Computed values

Task: estimate the HSE06 result for a Pd atom occupying an Au lattice site (site 3 of 3) in NiAu3 (I4/mmm) (doped with 16.7% palladium).
Answer: DOS near EF (about ±0.4 eV) 0.516 states/eV per atom

Task: estimate the HSE06 result for a Ga atom occupying an Au lattice site (next to 10 Au and 2 Sc) in ScAu5 (P-62m) (1 in every 30 substituted).
Answer: DOS near EF (about ±0.4 eV) 0.395 states/eV per atom

Task: estimate the PBEsol result for Te substituting for Se in Ti3NSe (Cmcm) (1 in 6).
Answer: DOS near EF (about ±0.4 eV) 0.647 states/eV per atom

Q: What does r²SCAN give for a neutral Rh-on-La antisite in LaRuRhAs2 (I-4m2) (25 atoms per supercell)?
A: The DOS near EF (about ±0.4 eV) is 0.477 states/eV per atom.

Q: What does vdW-DF2 give for a neutral Ni vacancy defect (next to 4 Mo and 8 Pt) in MoPt4Ni3 (C2/m) (32 atoms per supercell)?
A: The DOS near EF (about ±0.4 eV) is 1.398 states/eV per atom and the largest local magnetic moment (spin contribution) is 0.001 μ_B.

Task: estimate the rev-vdW-DF2 result for a neutral Pt-on-Au antisite (site 2 of 3) in PtAu2Cu3 (C2/m) (36 atoms per supercell).
Answer: DOS near EF (about ±0.4 eV) 0.332 states/eV per atom

Q: What does HSE06 give for Sc2Zr3TiNb2C8 (C2/m)?
A: The DOS near EF (about ±0.4 eV) is 0.129 states/eV per atom and the enthalpy of mixing ΔH_mix from the Imma end members ScZr2NbC4 and ScTi2NbC4 is 17.41 meV/atom.

Task: estimate the PBEsol result for a neutral Nb-on-Pd antisite in NbFe4Pd (F-43m) (24 atoms per supercell).
Answer: DOS near EF (about ±0.4 eV) 0.986 states/eV per atom, spin polarization near the Fermi level -8.53 %, total spin moment per cell 22.16 μ_B and largest local magnetic moment (spin contribution) 1.549 μ_B

Q: What does MS-B86bl give for PdAl2 (Fm-3m)?
A: The DOS near EF (about ±0.4 eV) is 0.378 states/eV per atom.

Task: estimate the r²SCAN result for a Se atom occupying a Te lattice site in Zr3Te2 (I4/mmm) (1 in every 10 substituted).
Answer: DOS near EF (about ±0.4 eV) 0.581 states/eV per atom

Q: What does r²SCAN give for Zr5TaN6 (Pm)?
A: The DOS near EF (about ±0.4 eV) is 0.308 states/eV per atom.

Task: estimate the r2SCAN+SOC result for an Au atom occupying an Al lattice site in tetragonal Pt3Al (P4/mbm) (1 in every 8 substituted).
Answer: DOS near EF (about ±0.4 eV) 0.652 states/eV per atom